{"formula": "Sc3HfSn2C2", "sg": "P3m1", "xc": "r2SCAN", "formation energy [eV/atom]": -0.86}
{"formula": "GaIn₅Y₆", "sg": "Cmmm", "xc": "r2SCAN", "formation energy [eV/atom]": -0.62}
{"formula": "K2TlInAu4I8", "sg": "P222", "xc": "PBEsol", "formation energy [eV/atom]": -0.64}
{"formula": "Y6AsSe5", "sg": "C2/m", "xc": "r2SCAN", "formation energy [eV/atom]": -2.03}